DFT results

orthorhombic TiTa3(010) slab (Cmmm, No. 65), 7.0 Å thin film
functional: PBE
surface energy: 2.20 J/m²

C11b NbSi2(001) slab (I4/mmm, No. 139), 12.3 Å thin film
functional: MACE-MPA-0 (machine-learned potential)
surface energy: 1.93 J/m²

trigonal MoNbN2(11-20) slab (P3m1, No. 156), 7.3 Å thin film
functional: PET-MAD-S 1.6 (machine-learned potential)
surface energy: 2.72 J/m²

hexagonal Ti2Zr(11-20) slab (P-6m2, No. 187), 7.0 Å thin film
functional: PBEsol
surface energy: 2.09 J/m²

hcp Li(0001) slab (P63/mmc, No. 194), 5.1 Å thin film
functional: MEAM (force field)
surface energy: 0.36 J/m²

monoclinic GeSi2N4(010) slab (P21/m, No. 11), 7.4 Å thin film
functional: PET-MAD-S 1.6+D3(BJ) (machine-learned potential)
surface energy: 2.96 J/m²

delafossite CuYO2(11-20) slab (R-3m, No. 166), 3.5 Å thin film
functional: PBEsol
surface energy: 0.86 J/m²

AlTaN2O (Cc), (010) surface, 12.2 Å film
functional: MACE-MPA-0+D3(BJ) (machine-learned potential)
surface energy: 1.61 J/m²

trigonal ZnSiN2(11-20) slab (P3m1, No. 156), 7.6 Å thin film
functional: PET-OMat-S (machine-learned potential)
surface energy: 1.03 J/m²

HfZrO4 (Pmmn), (010) surface, 3.6 Å film
functional: MACE-MPA-0+D3(BJ) (machine-learned potential)
surface energy: 1.17 J/m²

Fe3PtNi2 (Cmmm), (100) surface, 3.7 Å film
functional: LDA
remark: doubtful: it includes the strain energy of another functional's geometry
surface energy: 3.10 J/m²

η-Sn4Au(110) slab (Ccce, No. 68), 8.6 Å thin film
functional: r2SCAN
surface energy: 0.40 J/m²

Cd2SSe (P4/mmm), (110) surface, 8.3 Å film
functional: r2SCAN
surface energy: 0.37 J/m²

orthorhombic Nb2TaC3(010) slab (Immm, No. 71), 4.4 Å thin film
functional: PBEsol
surface energy: 1.90 J/m²

hexagonal MoHfN2(11-20) slab (P-6m2, No. 187), 4.4 Å thin film
functional: PBEsol
surface energy: 2.59 J/m²

hexagonal WN(10-10) slab (P63mc, No. 186), 10.1 Å thin film
functional: PBE
surface energy: 1.04 J/m²

rhombohedral RuW(11-20) slab (R-3m, No. 166), 8.3 Å thin film
functional: WC
remark: doubtful: it includes the strain energy of another functional's geometry
surface energy: 2.99 J/m²

Mo2SiGe (P21), (100) surface, 14.8 Å film
functional: PET-OMat-S (machine-learned potential)
surface energy: 1.75 J/m²

α-Ga2O3(0001) slab (R-3c, No. 167), 6.7 Å thin film
functional: PBEsol
surface energy: 1.04 J/m²

rhombohedral SnCdPAs(11-20) slab (R3m, No. 160), 4.2 Å thin film
functional: PET-OMAD-S (machine-learned potential)
surface energy: 0.40 J/m²

CsCl-type CsI (Pm-3m), (110) surface, 16.5 Å film
functional: PBE
surface energy: 0.10 J/m²

trigonal AlGaNAs(11-20) slab (P3m1, No. 156), 7.2 Å thin film
functional: PBE
surface energy: 0.08 J/m²

rutile HfO2(001) slab, 9.6 Å thin film
functional: PBEsol
surface energy: 1.89 J/m²

wurtzite MgSe (P63mc), (10-10) surface, 14.6 Å film
functional: PET-MAD-S 1.6 (machine-learned potential)
surface energy: 0.50 J/m²